## Ti4Bi3 (#220)
r²SCAN results
ΔH_f: -0.18 eV per atom

## YSc2S2 (R-3m)
r²SCAN results
calculated E_gap: 0.00 eV

## BaMg2PtAg (#107)
r²SCAN results
mean Ba Bader volume: 27.4 Å3
mean Mg Bader volume: 8.4 Å3
mean Pt Bader volume: 41.4 Å3
mean Ag Bader volume: 37.1 Å3

## Sc6Ni7Zn16 (#225)
r²SCAN results
bare conduction-electron plasma energy E_p: 2.86 eV
first (lowest) plasmon energy: 13.49 eV
quasi-static Q_LSPR (−ε_1/ε_2) at 633 nm: 0.26
solar absorptance α_s (opaque): 35 %
VLT (10 nm film): 27 %
average imaginary part of the interband relative permittivity (800–2500 nm): 53

## NbNiZn (Pmma)
r²SCAN results
product of resistivity and electron mean free path along the least favourable axis: 56.0 ×10⁻¹⁶ Ω m²

## Ir2Zn2B (#63)
r²SCAN results
average imaginary part of the interband relative permittivity (800–2500 nm): 28

## Rb2Pu3O8(SeO3)2 (#2)
r2SCAN+U results
energy above the hull (EAH): 42 meV atom⁻¹
mass density: 5.66 g/cc

## monoclinic ZrO2 (P21/c)
r²SCAN results
elastic constant C46: -9.8 GPa

## Nb2Rh3Zn (P4/mmm)
r²SCAN results
4d orbital population per Nb atom (occupied states): 4.1
Nb 4d-band center vs. E_F (occupied states): -2.58 eV
4d orbital population per Rh atom (occupied states): 8.3
Rh 4d-band center vs. E_F (occupied states): -2.81 eV
3d orbital population per Zn atom (occupied states): 10
Zn 3d-band center vs. E_F (occupied states): -7.07 eV

## BaSn2P2 (R-3m)
r2SCAN+rVV10 results
K/G: 1.39
longitudinal sound velocity v_L: 4.23 km/s
sound velocity v_T (shear mode): 2.56 km/s
average sound velocity: 2.83 km/s
Θ_D: 280 K
minimum phonon thermal conductivity: 0.57 W/m·K

## In2SnTeO8 (#65)
r²SCAN results
effective mass of electrons: 0.23 m_0

## La3CoGa5 (#189)
r²SCAN results
4s orbital population per Ga atom (occupied states): 1.1
Ga 4s-band center vs. E_F (occupied states): -6.08 eV
4p orbital population per Ga atom (occupied states): 2.1
Ga 4p-band center vs. E_F (occupied states): -2.38 eV